When RhNi2Co3 in P4/mmm is calculated with WC, the total magnetic moment per atom is 1.2 Bohr magnetons per atom.
When MnFe2Co3 in #123 is calculated with DFT (LDA), the total magnetic moment per atom is 2.2 Bohr magnetons per atom.
When CoPdPt2N in #123 is calculated with DFT-HSE06, the total magnetic moment per atom is 0.6 Bohr magnetons per atom.
We ran LDA+SOC on CoPdSi in #216 (keeping the IrPdSi lattice) and found that its total magnetic moment per atom is 0.0 Bohr magnetons per atom.
When TaMoS3Te in P3m1 (-2% biaxial strain in the (0001) plane) is calculated with r2SCAN+SOC (remark: doubtful: a missing or small moment may come from starting with too little spin, or none), the total magnetic moment per atom is 0.0 Bohr magnetons per atom.
When Cr2PdNi3P3 in Amm2 is calculated with DFT-r2SCAN, the total magnetic moment per atom is 0.6 Bohr magnetons per atom.
We ran DFT-HSE06 on CoPdAu2In in #156 (remark: not the ground state) and found that its total magnetic moment per atom is 0.4 Bohr magnetons per atom.
When Rh4Co in #12 is calculated with PBEsol+SOC, the total magnetic moment per atom is 0.4 Bohr magnetons per atom.